Simulation summary

formula; symmetry; case; theory; result
ordered Mg0.5Zn0.5Se; P-4m2; [100]–[001] shear strain: +2.25%; DFT-PBEsol; "minimum optical phonon frequency ω_min at the Γ point (imaginary modes negative) 69.44 cm-1; average κ_L at 300 K 12.31 W/m·K; κ_L (⊥ c, 300 K) 13.08 W/m·K; κ_L along the c axis at 300 K 10.76 W/m·K; Tr(κ_L)/3 at 300 K with zero isotopic mass variance 12.90 W/m·K"
Y2PtZn; Amm2; -; r²SCAN+SOC; V/N 22.6 A^3/atom